Calculated properties

When Pb3Sn2CdS6 (space group C2/m, monoclinic) is calculated with PET-OMAD-S (machine-learned potential), the K0 is 56 GPa.
We ran PBEsol on Ba2BiTaO6 (space group C2/m, monoclinic) (-1% axial strain in the [100] direction) and found that its static relative permittivity is 67.1.
We ran rev-vdW-DF2 on La4SiGeBr4 (space group P2/m) and found that its calculated band gap is 0.34 eV.
We ran MACE-MPA-0 (machine-learned potential) on MnFe9CoPt (space group P4mm, tetragonal) and found that its V/N is 12.2 Å³ per atom.
We ran PBEsol on LaCoO3 (space group Imma, orthorhombic) (P = 3 GPa) and found that its DOS within ~0.2 eV of EF is 0.737 states/eV per atom, its spin polarization around the Fermi energy is -60.52 % and its maximum local spin moment is 0.935 μB.
When ScRhAuSn (space group I-4m2, tetragonal) is calculated with RPA@r²SCAN, the formation enthalpy is -0.65 eV/atom.
When CsK2MnO4 (space group I-42m, tetragonal) is calculated with PBEsol, the V/N is 19.3 Å³ per atom.
When GeI3 (space group R-3, rhombohedral) is calculated with HSE06+D3, the unit-cell edge length a is 7.430 Å, the lattice parameter c is 23.47 Å, the ρ is 4.026 g cm⁻³, the nearest-neighbor distance averaged over all atoms is 2.500 Å, the d_min(I–first shell) is 2.512 Å and the distance from I to its farthest first-shell neighbor is 2.512 Å.